DFT results

compound	method	remark	result
electron ionization of gaseous MoH(CO)4 with neutral loss of MoH(CO)3 to leave CO⁺ and 2 free electrons	PBE0-D3(BJ)//ωB97X-D3(BJ)	not checked against measurements	reaction threshold energy from thermochemistry at 0 K 15.64 eV
adsorbed SiBrI3 on Si-terminated Mo3Si(110)	detailed balance with unit sticking on r2SCAN+rVV10//rev-vdW-DF2	the same calculation in rev-vdW-DF2 missed its lab check on binding energies	base-10 logarithm of the desorption rate constant in s⁻¹ at 200 °C -7.2; base-10 logarithm of the desorption rate constant in s⁻¹ at 300 °C -2.9; base-10 logarithm of the desorption rate constant in s⁻¹ at 400 °C 0.0